Calculated properties

the learned potential PET-OMATPES, at its own relaxed structure and not DFT's run on Gd7Lu2O3N7 (space group R3m) finished: volume after relaxation with a machine learning potential = 14.67 Å³/atom, MLIP formation energy (MLIP-relaxed structures) = -2.357 eV atom⁻¹, ML-potential decomposition energy (negative if stable, all structures relaxed with the same potential) = 33 meV per atom
the learned potential PET-MAD, at its own relaxed structure and not DFT's run on orthorhombic BHgO5Ta (space group Imma, orthorhombic) finished: volume after relaxation with a machine learning potential = 14.83 Å³/atom, MLIP formation energy (MLIP-relaxed structures) = -2.129 eV atom⁻¹, ML-potential decomposition energy (negative if stable, all structures relaxed with the same potential) = 178 meV per atom
the learned potential PET-OMATPES, at its own relaxed structure and not DFT's run on triclinic B8EuN4O7 (space group P1, triclinic) finished: volume after relaxation with a machine learning potential = 10.35 Å³/atom, MLIP formation energy (MLIP-relaxed structures) = -2.172 eV atom⁻¹, ML-potential decomposition energy (negative if stable, all structures relaxed with the same potential) = 58 meV per atom